Al3 In1 N4 (P$\bar{6}$m2); HSE06@PBE; calculated band-gap energy 3.2 eV
Ge3 O8 Si1 (P3m1); revPBE; calculated smallest direct gap 2.942 eV